DFT results

Calculations on an α-In2Se3-type monolayer of AlInSeTe2 (Te-Al-Se-In-Te from the bottom) (the polar form is the one with its fourfold metal below, uniform polarization reversal at fixed lattice, starting with the fourfold metal below and sixfold above, s is the path length over all atoms) with r2SCAN+rVV10 (remark: not checked against measurements) yield a signed height of the middle anion over the average metal z at s = 2.42 Å of -0.11 angstrom, a signed height of the middle anion over the average metal z at s = 2.78 Å of -0.21 angstrom, a signed height of the middle anion over the average metal z at s = 3.13 Å of -0.31 angstrom, a signed height of the middle anion over the average metal z at s = 3.42 Å of -0.38 angstrom, a signed height of the middle anion over the average metal z at s = 3.88 Å of -0.47 angstrom and a signed height of the middle anion over the average metal z at s = 4.24 Å of -0.52 angstrom.